DFT results

chalcopyrite magnesium silicon diphosphide [I-42d, No. 122]; DD-RSH-CAM; computed excess of the least direct gap over the band gap by DD-RSH-CAM 0.00 eV
HfSe2 [P-3m1]; DD-RSH-CAM with spin-orbit coupling; computed excess of the least direct gap over the band gap by DD-RSH-CAM 1.18 eV
orthorhombic scandium indium sulfide (ScInS3) [Cmc2_1, No. 36]; DD-RSH-CAM with spin-orbit coupling; computed excess of the least direct gap over the band gap by DD-RSH-CAM 0.07 eV
monoclinic C6H4B2N2SeCl6 [C2/c, No. 15]; DD-RSH-CAM with spin-orbit coupling; computed excess of the least direct gap over the band gap by DD-RSH-CAM 0.00 eV
monoclinic cesium trifluoromethanolate [P2_1/c, No. 14]; DD-RSH-CAM with spin-orbit coupling; computed excess of the least direct gap over the band gap by DD-RSH-CAM 0.06 eV
layered hexagonal MgMoN2; DD-RSH-CAM with spin-orbit coupling; computed excess of the least direct gap over the band gap by DD-RSH-CAM 1.07 eV
orthorhombic barium cadmium arsenide (Ba2CdAs2) [Ibam, No. 72]; DD-RSH-CAM with spin-orbit coupling; computed excess of the least direct gap over the band gap by DD-RSH-CAM 0.17 eV
NaZn2GaTe4 [I-42m]; DD-RSH-CAM with spin-orbit coupling; computed excess of the least direct gap over the band gap by DD-RSH-CAM 0.00 eV
tetragonal ordered BeGe0.5Si0.5P2 [I-4, No. 82]; DD-RSH-CAM with spin-orbit coupling; computed excess of the least direct gap over the band gap by DD-RSH-CAM 0.29 eV
monoclinic Cd2TeO5 [C2/c, No. 15]; DD-RSH-CAM with spin-orbit coupling; computed excess of the least direct gap over the band gap by DD-RSH-CAM 0.00 eV
tetragonal ordered Cd0.2Zn0.8Se [I-4m2, No. 119]; DD-RSH-CAM with spin-orbit coupling; computed excess of the least direct gap over the band gap by DD-RSH-CAM 0.00 eV
triclinic strontium aluminum nitride (Sr3Al3N5) [P-1, No. 2]; DD-RSH-CAM with spin-orbit coupling; computed excess of the least direct gap over the band gap by DD-RSH-CAM 0.20 eV
orthorhombic Dy2TeS2 [Immm, No. 71]; DD-RSH-CAM (remark: 4f levels left out); computed excess of the least direct gap over the band gap by DD-RSH-CAM 0.36 eV
triclinic barium vanadium nitride (Ba4VN4) [P-1, No. 2]; DD-RSH-CAM with spin-orbit coupling; computed excess of the least direct gap over the band gap by DD-RSH-CAM 0.09 eV
trigonal ordered Mg0.8Zn0.2Se [P3m1, No. 156]; DD-RSH-CAM with spin-orbit coupling; computed excess of the least direct gap over the band gap by DD-RSH-CAM 0.00 eV
gamma-magnesium orthogermanate; DD-RSH-CAM with spin-orbit coupling; computed excess of the least direct gap over the band gap by DD-RSH-CAM 0.00 eV
MgTa2O6 [P42/mnm]; DD-RSH-CAM with spin-orbit coupling; computed excess of the least direct gap over the band gap by DD-RSH-CAM 0.04 eV
hexagonal strontium zinc oxide (SrZn4O5) [P6_3mc, No. 186]; DD-RSH-CAM with spin-orbit coupling; computed excess of the least direct gap over the band gap by DD-RSH-CAM 0.00 eV
monoclinic ordered Cd0.5Zn0.5Te0.25Se0.75 [C2, No. 5]; DD-RSH-CAM with spin-orbit coupling; computed excess of the least direct gap over the band gap by DD-RSH-CAM 0.00 eV
BaZnS2 [Pnma]; DD-RSH-CAM with spin-orbit coupling; computed excess of the least direct gap over the band gap by DD-RSH-CAM 0.00 eV
rhombohedral ordered Cs0.5K0.5ClO4 [R-3m, No. 166]; DD-RSH-CAM with spin-orbit coupling; computed excess of the least direct gap over the band gap by DD-RSH-CAM 0.00 eV
Cd4TeSe2S [I-42m]; DD-RSH-CAM with spin-orbit coupling; computed excess of the least direct gap over the band gap by DD-RSH-CAM 0.00 eV
orthorhombic lanthanum hafnium fluoride (LaHf2F11) [Ibam, No. 72]; DD-RSH-CAM with spin-orbit coupling; computed excess of the least direct gap over the band gap by DD-RSH-CAM 0.08 eV
cubic bismuth scandium oxide (Bi3ScO6) [Ia-3, No. 206]; DD-RSH-CAM with spin-orbit coupling; computed excess of the least direct gap over the band gap by DD-RSH-CAM 0.11 eV
As2Se2S [C2/m]; DD-RSH-CAM with spin-orbit coupling; computed excess of the least direct gap over the band gap by DD-RSH-CAM 0.16 eV
monoclinic Ag4CdSi2S7 [Cc, No. 9]; DD-RSH-CAM with spin-orbit coupling; computed excess of the least direct gap over the band gap by DD-RSH-CAM 0.34 eV
Cs2Sn2O3 [I213]; DD-RSH-CAM with spin-orbit coupling; computed excess of the least direct gap over the band gap by DD-RSH-CAM 0.00 eV
hexagonal Al4SiC4 [P6_3mc, No. 186]; DD-RSH-CAM; computed excess of the least direct gap over the band gap by DD-RSH-CAM 0.73 eV
monoclinic C4H6O3 [P2_1/c, No. 14]; DD-RSH-CAM; computed excess of the least direct gap over the band gap by DD-RSH-CAM 0.08 eV
rhombohedral Mg2ScSbO6 [R3, No. 146]; DD-RSH-CAM with spin-orbit coupling; computed excess of the least direct gap over the band gap by DD-RSH-CAM 0.04 eV
trigonal magnesium vanadium oxide (Mg4V2O9) [P-3c1, No. 165]; DD-RSH-CAM; computed excess of the least direct gap over the band gap by DD-RSH-CAM 0.00 eV
rhombohedral mercury gallium selenide (HgGa2Se2) [R-3m, No. 166]; DD-RSH-CAM with spin-orbit coupling; computed excess of the least direct gap over the band gap by DD-RSH-CAM 0.12 eV